First-principles data

[PBEsol] BaSrPt2Ga2 (P-3m1): C33 = 66.42 GPa, C44 = 15.94 GPa, direction-averaged Drude plasma frequency = 4.552 eV, in-plane Drude plasma frequency = 5.228 eV, c-axis Drude plasma frequency = 2.737 eV, orientation-averaged ρλ product = 16.96 10⁻¹⁶ Ω m²
[PBEsol] In4BAs5 (Imm2): V/N = 24.7 Å³/atom
[HSE06] ZnSnBi2 (I-42d), under uniaxial strain of +0.75% in the [001] direction: mean density of states in a window of roughly ±0.2 eV centred on EF = 0.024 states/eV per atom, ΔE vs. the undeformed cell = 0.235 meV per atom, uniaxial stress (tension positive) = 0.286 GPa
[r2SCAN+D4] Hg2Te2Se3S (Cm) (remark: doubtful: it includes the strain energy of another functional's geometry): ΔE_mix vs. C2/m HgTeSe2 and C2/m HgTeS2 = 4.002 meV per atom